Calculated properties

At the PBE0@PBE level, neutral interstitial oxygen (Oᵢ) in In₄ZnCdO₈ (space group F4̄3m, cubic) (28-atom supercell) shows a calculated HOMO-LUMO gap of 2.726 eV. At the GGA-PBE level, RuSbAs (space group Pmn2₁, orthorhombic) (-1% biaxial strain in the (010) plane, indexed on the ordered cell) shows a calculated HOMO-LUMO gap of 0.102 eV. According to PBE+D3(BJ), gallium-site tin (SnGa) in GaTlSeTe (space group P6̄m2, hexagonal) (1 out of 8) has a calculated HOMO-LUMO gap of 0.000 eV and a calculated widest band gap in the vicinity of the Fermi level of 0.267 eV. At the HSE06 hybrid DFT level, oxygen-site nitrogen (NO) in rokühnite (H₄FeO₂Cl₂) (x_N = 25%) shows a calculated HOMO-LUMO gap of 2.260 eV, a total magnetization of the cell of 9 Bohr magnetons and a largest local magnetic moment (spin contribution) of 3.951 Bohr magnetons. At the GGA-PBEsol level, a neutral phosphorus-on-aluminum antisite (PAl) (3-fold site) in AlGa₂N₂P (space group Cm, monoclinic) (24-atom supercell) shows a calculated HOMO-LUMO gap of 0.000 eV. At the r2SCAN meta-GGA level, carbon-site boron (BC) (site 2 of 2) in Si₄CGe₃ (space group Pm, monoclinic) (1 out of 4) shows a calculated HOMO-LUMO gap of 0.000 eV. At the rVV10 level, a neutral tellurium-on-molybdenum antisite (TeMo) (next to 5 Se and 1 Te) in MoWTeSe₃ (space group Cm, monoclinic) (24-atom supercell) shows a calculated HOMO-LUMO gap of 0.019 eV. At the GGA-PBE level, molybdenum-site antimony (SbMo) in WMoTe₄ (space group C2/m, monoclinic) (1 out of 4) shows a calculated HOMO-LUMO gap of 0.000 eV. At the HSE06 hybrid DFT level, a neutral indium vacancy defect (VIn) (site 1 of 4) in AlIn₂P₂Sb (space group P3m1, trigonal) (36-atom supercell) shows a calculated HOMO-LUMO gap of 0.000 eV. According to GGA-PBEsol, a neutral Sn vacancy (site 4 of 4) in SnC (space group P63mc) (48-atom cell) (remark: doubtful: the moment doesn't fit the electron count, so bands are partly filled on this k-mesh) has a calculated HOMO-LUMO gap of 0.000 eV. At the DFT-LDA level, selenium-site antimony (SbSe) in Mo₂SeTe₃ (space group P3m1, trigonal) (1 out of 4) shows a calculated HOMO-LUMO gap of 0.000 eV. According to LAK, tungsten-site antimony (SbW) (next to 6 Se) in a sheet of W₄Se₇S (x_Sb = 25%) has a calculated HOMO-LUMO gap of 0.000 eV. According to DFT-LDA, neutral interstitial nitrogen (Nᵢ) in AlIn₅N₆ (space group P3m1, trigonal) (36-atom supercell) (remark: doubtful: the moment doesn't fit the electron count, so bands are partly filled on this k-mesh) has a calculated HOMO-LUMO gap of 0.000 eV. At the HSE06 hybrid DFT level, a neutral interstitial fluorine atom (Fᵢ) in cuprite (Cu₂O) (24-atom supercell) shows a calculated HOMO-LUMO gap of 0.000 eV and a largest local magnetic moment (spin contribution) of 0.176 Bohr magnetons. At the PBE0@PBE level, N substituting for O (site 2 of 6) in SnSiO4 (space group P2) (8.33% N) shows a calculated HOMO-LUMO gap of 2.767 eV, a total magnetization of the cell of 1 Bohr magnetons and a largest local magnetic moment (spin contribution) of 0.277 Bohr magnetons. At the GGA-PBEsol level, neutral interstitial germanium (Geᵢ) in Ge₅Si₁₁ (space group Pm, monoclinic) (32-atom supercell) shows a calculated HOMO-LUMO gap of 0.000 eV. At the HSE06@PBE level, a neutral interstitial hydrogen atom (Hᵢ) in Si₂CO₆ (space group C2, monoclinic) (36-atom supercell) shows a calculated HOMO-LUMO gap of 3.606 eV, a total magnetization of the cell of 1 Bohr magnetons and a largest local magnetic moment (spin contribution) of 0.280 Bohr magnetons. According to PBE+D3(BJ), tellurium-site antimony (SbTe) (next to 3 Ga) in Ga₃InTe₂Se₂ (space group P3m1, trigonal) (1 out of 8) has a calculated HOMO-LUMO gap of 0.000 eV. At the GGA-PBE level, In substituting for Sn in Pb3SnS4 (space group P4/mmm) (1 in 4) shows a calculated HOMO-LUMO gap of 0.000 eV. At the DFT-LDA level, hexagonal Ge₂Sb₂Te₅ shows a calculated HOMO-LUMO gap of 0.079 eV. According to DFT-LDA, a neutral Ga vacancy in InGaS2 (space group P-6m2) (32-atom cell) has a calculated HOMO-LUMO gap of 0.000 eV. At the HSE06 hybrid DFT level, a neutral tin vacancy defect (VSn) in SnGeO₄ (space group Cmmm, orthorhombic) (24-atom supercell) shows a calculated HOMO-LUMO gap of 0.000 eV, a total magnetization of the cell of 4 Bohr magnetons and a largest local magnetic moment (spin contribution) of 0.527 Bohr magnetons. According to GGA-PBEsol, phosphorus-site selenium (SeP) (site 1 of 2) in In₂AsP (space group P4̄m2, tetragonal) (1 out of 6) has a calculated HOMO-LUMO gap of 0.000 eV. According to HSE06 hybrid DFT, Ga₅InP₅Sb (space group P3m1, trigonal) has a calculated HOMO-LUMO gap of 0.175 eV. At the HSE06 hybrid DFT level, a neutral aluminum-on-arsenic antisite (AlAs) (next to 1 Al and 3 In) in AlGa₂In₂As₅ (space group R3m, rhombohedral) (40-atom supercell) shows a calculated HOMO-LUMO gap of 0.000 eV. According to HSEsol, Fe substituting for Mn in MnAl2O4 spinel (space group Fd-3m) (1 in 8) has a calculated HOMO-LUMO gap of 3.363 eV, a total magnetization of the cell of 1 Bohr magnetons and a largest local magnetic moment (spin contribution) of 4.489 Bohr magnetons. At the r2SCAN meta-GGA level, scandium-site hafnium (HfSc) (site 2 of 2) in AlSc₂YN₄ (space group P2/m, monoclinic) (1 out of 8) shows a calculated HOMO-LUMO gap of 0.000 eV. At the GGA-PBEsol level, Ge substituting for In (next to 2 As and 2 P) in In3PAs2 (space group Imm2) (6.67% Ge) shows a calculated HOMO-LUMO gap of 0.000 eV. At the GGA-PBE level, Ga substituting for Si in Si3Sb4 (space group I-43d) (16.7% Ga) shows a calculated HOMO-LUMO gap of 0.000 eV. According to PBE+D3, chalcopyrite GaAgTe₂ has a calculated HOMO-LUMO gap of 0.198 eV. At the r2SCAN meta-GGA level, nitrogen-site carbon (CN) (next to 2 Al and 2 Ga) in Al₄GaN₅ (space group Imm2, orthorhombic) (x_C = 10%) shows a calculated HOMO-LUMO gap of 0.000 eV. At the revTPSS level, germanium-site arsenic (AsGe) (next to 4 Si) in Ge₂Si (space group F222, orthorhombic) (biaxial ε_∥ = -1% in (110) ({100} in cubic indices), 25% As) shows a calculated HOMO-LUMO gap of 0.000 eV.